Formula & Symmetry & System & Theory & Remark & Result \\
\hline
the gas-phase reaction ZnH(OEt) → ZnH + OEt & - & - & PBE0-D3(BJ) & - & Zn-O bond length to the leaving ligand in the reactant 1.762 Å; sum of Wiberg-Mayer bond orders to the leaving ligand 0.38; compliance-based force constant of the bond that breaks 345 N/m; sum of Bader atomic charges over the leaving ligand in the reactant -0.64 e; ΔE_elec for dissociation into unrelaxed fragments 368 kJ mol⁻¹ \\
amorphous SiO2 with 4.1 Si-CH3 per nm² & - & Mo(CO)6 adsorbed, 1.45 nm² cell & transition-state theory on optB88-vdW//r2SCAN+rVV10 & not checked against measurements; one patch of a glass that a learned potential made; the slab may have a lower form & activation energy for molecular desorption from the Arrhenius equation at 250 °C 0.59 eV; log10 of the rate coefficient for molecular desorption in s⁻¹ at 150 °C 9.7; log10 of the rate coefficient for molecular desorption in s⁻¹ at 250 °C 11.0; log10 of the rate coefficient for molecular desorption in s⁻¹ at 350 °C 11.9; log10 of the rate coefficient for molecular desorption in s⁻¹ at 450 °C 12.6 \\
WN & Pm-3m & H trapped at a vacancy of W, H adjacent to 3 W, with N of the host shifted off the regular lattice sites & RPBE on rescaled r2SCAN geometries & not checked against measurements & binding energy E_b between the vacancy and the H interstitial (zero-point vibrations omitted, positive if binding is favourable) 0.63 eV; E_b(H–vacancy) for interstitial H (positive = bound, incl. r²SCAN ZPE) 0.58 eV \\
gas-phase dissociative ionization e⁻ + SiMe3Cl → SiMe3 + Cl⁺ + 2 e⁻ & - & - & CCSD(T)//ωB97X-D3(BJ) & not checked against measurements & thermodynamic energy threshold E_thr at 0 K 17.94 eV \\